Computed values

DFT (PBEsol) gives Zr_{Ru} in ruthenium boride (Ru2B3) (space group No. 194) (1 of 16 replaced) a density of states within about 0.4 eV of the Fermi level of 0.239 states/eV per atom. DFT (r2SCAN) gives Y_{La} (12-fold site) in La2Zn2Al3 intermetallic (space group No. 63) (doped with 25% yttrium) a density of states within about 0.4 eV of the Fermi level of 0.489 states/eV per atom. rVV10 gives neutral Mo_{i} in tantalum tungsten molybdenum selenide (TaWMo2Se8) (space group No. 8) (calculated in a cell of 24 atoms) (remark: doubtful: the cells may differ in a second way, such as a distortion that only some of them made, so their differences needn't come from the stated change) a density of states within about 0.4 eV of the Fermi level of 0.304 states/eV per atom. HSE06+D3(BJ) predicts that titanium molybdenum sulfide (TiMo2S6) (space group No. 8) has a density of states within about 0.4 eV of the Fermi level of 0.122 states/eV per atom.